Computed values

[r²SCAN] VSi2 on 6H-SiC(000-1): areal energy density of the interface = 2.49 J/m²
[r²SCAN] VZn3 on O-terminated diamond(111): areal energy density of the interface = -2.48 J/m²
[r²SCAN] cadmium sulfide (0001) covered by dicalcium nitride: areal energy density of the interface = -2.66 J/m²
[r²SCAN] zinc oxide (101̄0) covered by Nb₃Se₄: areal energy density of the interface = 0.86 J/m²
[r²SCAN] beryllium telluride (001) covered by ScGa: areal energy density of the interface = -0.45 J/m²
[r²SCAN] O-terminated diamond (110) covered by YPd₃: areal energy density of the interface = -0.41 J/m²
[r²SCAN] 6H-SiC (0001) covered by ScRu: areal energy density of the interface = 1.05 J/m²
[r²SCAN] Tl on In2AsP(001): areal energy density of the interface = 0.62 J/m²
[r²SCAN] Ga₂AsSb (001) covered by titanium disilicide: areal energy density of the interface = 1.22 J/m²
[r²SCAN] YPt2 on diamond(110): areal energy density of the interface = 4.34 J/m²
[r²SCAN] silicon (111) covered by Sc₅Si₃, with segregated La: areal energy density of the interface = 0.48 J/m²
[r²SCAN] YZn on AlGaN2(10-10): areal energy density of the interface = -0.97 J/m²
[r²SCAN] silicon (100) covered by trimolybdenum silicide, with segregated In: areal energy density of the interface = 1.54 J/m²
[r²SCAN] indium phosphide (100) covered by lanthanum monosilicide: areal energy density of the interface = -0.94 J/m²
[r²SCAN] silicon (100) covered by Sc₅Si₃, with segregated W: areal energy density of the interface = 0.81 J/m²
[r²SCAN] germanium (100) covered by gold diantimonide: areal energy density of the interface = 0.45 J/m²
[r²SCAN] 6H-SiC (0001̄) covered by Ru₂B₃: areal energy density of the interface = 1.00 J/m²
[r²SCAN] zinc sulfide (001) covered by hafnium disilicide: areal energy density of the interface = 0.06 J/m²
[r²SCAN] SiGe (110) covered by LaCu₂: areal energy density of the interface = -0.83 J/m²
[r²SCAN] Pd5In3 on 4H-SiC(000-1): areal energy density of the interface = 1.22 J/m²
[r²SCAN] CoSi on InGaP2(001): areal energy density of the interface = 1.70 J/m²
[r²SCAN] 6H-SiC (0001) covered by titanium monotelluride: areal energy density of the interface = 1.52 J/m²
[r²SCAN] Ga₂AsSb (001) covered by zirconium monosilicide: areal energy density of the interface = 0.60 J/m²
[r²SCAN] InAlP₂ (001) covered by IrGe: areal energy density of the interface = 0.86 J/m²